Calculations on cubic GaSb with a fit to the RPA's screening (on r2SCAN's bands) yield a screening parameter μ of 1.16 Å⁻¹. Calculations on PbSe in Cmcm with a fit to the RPA's screening (on r2SCAN's bands) yield a screening parameter μ of 1.19 Å⁻¹. Calculations on HfWO4 in P-1 with a fit to the RPA's screening (on r2SCAN's bands) yield a screening parameter μ of 1.44 Å⁻¹. Calculations on Ba2La2MgTi3O12 in R-3m with a fit to the RPA's screening (on r2SCAN's bands) yield a screening parameter μ of 1.44 Å⁻¹. With a fit to the RPA's screening (on r2SCAN's bands), we obtain for As2Te2S in R-3m a screening parameter μ of 1.26 Å⁻¹. Calculations on Bi4Si3O12 in I-43d with a fit to the RPA's screening (on r2SCAN's bands) yield a screening parameter μ of 1.31 Å⁻¹. Calculations on Rb3TaO4 in Pnma with a fit to the RPA's screening (on r2SCAN's bands) yield a screening parameter μ of 1.30 Å⁻¹. Calculations on Ge3F8 in P2_1/c with a fit to the RPA's screening (on r2SCAN's bands) yield a screening parameter μ of 1.35 Å⁻¹. Calculations on HfOS in P4/nmm with a fit to the RPA's screening (on r2SCAN's bands) yield a screening parameter μ of 1.47 Å⁻¹. With a fit to the RPA's screening (on r2SCAN's bands), we obtain for SbB15Se16 in Cm a screening parameter μ of 1.27 Å⁻¹. With a fit to the RPA's screening (on r2SCAN's bands), we obtain for CdGeO3 ilmenite in R-3 a screening parameter μ of 1.47 Å⁻¹. Calculations on Na3TlAg2O6 in C2/m with a fit to the RPA's screening (on r2SCAN's bands) yield a screening parameter μ of 1.31 Å⁻¹. Calculations on SnO in Cmce with a fit to the RPA's screening (on r2SCAN's bands) yield a screening parameter μ of 1.26 Å⁻¹. With a fit to the RPA's screening (on r2SCAN's bands), we obtain for GaSiO3 in C2/c a screening parameter μ of 1.40 Å⁻¹. Calculations on ordered InSe0.75S0.25 in P6_3/mmc with a fit to the RPA's screening (on r2SCAN's bands) yield a screening parameter μ of 1.17 Å⁻¹. With a fit to the RPA's screening (on r2SCAN's bands), we obtain for inverse spinel Mg2SnO4 in Imma a screening parameter μ of 1.40 Å⁻¹.